DFT results

Crystal  System  Method  Average DOS within approximately ±0.2 eV of the Fermi level [states/eV per atom]
(100) ThCr2Si2-type BaPd2As2 surface  4.5 Å film  r²SCAN  0.511